Computed values

Li3PS4 [I-42m], +2% uniaxial strain along [110] / PBEsol / mean ε_trans -0.800 %
1T-NbTe2 [P-3m1] / vdW-DF-cx / electronic density of states near the Fermi level (within about 0.2 eV) 0.659 states/eV per atom